Computed values

formula  case  functional  mean length of the stretching bonds [Å]
α-cristobalite SiO2(101) with 4.9 single silanols per nm²  band of the antisymmetric Mo-Cl stretch of Cl bonded to Mo (the higher in wavenumber of 2 such; one mode per cell) at the reacting site before the step O-MoCl4* + AlEt3 → O-MoEtCl3* + AlEt2Cl (earlier: MoCl5 binds at O-H and loses Cl as HCl), 1.6 nm² cell  rev-vdW-DF2  2.254